SrZrF6 (strontium hexafluorozirconate) (space group P21/m) was studied in r2SCAN, where its energy of formation equals -4.15 eV per atom.
Fe1 Re1 Ti2 (space group Fm-3m) was studied in r2SCAN, where its energy of formation equals -0.30 eV per atom.
Within r2SCAN, Al1 Fe4 Si2 V1 (space group P4/mmm) is found to have an energy of formation of -0.36 eV per atom.
Within r2SCAN, Pt5 Si3 Sr1 (space group Cmcm) is found to have an energy of formation of -0.89 eV per atom.
Within HSE06, O4 Rb1 Sc1 Sn1 (space group Pm) is found to have an energy of formation of -2.36 eV per atom.
VSb2 (vanadium diantimonide) (space group I4/mcm) was studied in LDA, where its energy of formation equals -0.12 eV per atom.
Within r2SCAN, Ag1 Al2 Ba1 Sn1 (space group P4/nmm) is found to have an energy of formation of -0.34 eV per atom.
Hg1 O3 Pb1 (space group R3c) was studied in r2SCAN, where its energy of formation equals -0.71 eV per atom.
Cs2NaPdCl6 (space group I4/mmm) was studied in r²SCAN+rVV10, where its energy of formation equals -1.71 eV per atom.
Within r²SCAN+rVV10, Bi1 Cu1 S3 Sr1 (space group Cmcm) is found to have an energy of formation of -1.07 eV per atom.
Within r2SCAN, Hg1 Pd3 Sr2 (space group R-3m) is found to have an energy of formation of -0.63 eV per atom.
Al3 F15 In2 (space group P-6m2) was studied in r2SCAN, where its energy of formation equals -3.35 eV per atom.
Within HSE06, K3AsO4 (space group I-43m) is found to have an energy of formation of -1.67 eV per atom. Measurements on K3AsO4 (phase not stated) find a formation enthalpy of -1668.8 kJ/mol (298 K).
Within r2SCAN, Cs2 F6 Mn1 Pd1 (space group Fm-3m) is found to have an energy of formation of -2.58 eV per atom.
Within r2SCAN, As2 Be2 Eu1 (space group P-3m1) is found to have an energy of formation of -0.75 eV per atom.
Co2 O6 Sr1 Y1 (space group Imm2) was studied in r2SCAN, where its energy of formation equals -2.23 eV per atom.